Calculated properties

With RPBE//rev-vdW-DF2, we obtain for CH3CH2OH adsorbed on Ru(0001) precovered with 1.3 PhEt per nm² (1.59 nm² cell, PhEt: ethylbenzene) (remark: the same calculation in rev-vdW-DF2 missed its lab check on clean surfaces; the clean surface's cell may differ in width) a change in adsorption energy relative to the clean surface (positive = weaker binding) of 0.19 eV.
Calculations on N2H4/Rh(111) with 1.9 acac nm⁻² preadsorbed (1.57 nm² cell, acac: acetylacetonate) with rev-vdW-DF2 (remark: this method missed its lab check on clean surfaces; the clean surface's cell may differ in width) yield a change in adsorption energy relative to the clean surface (positive = weaker binding) of -0.51 eV.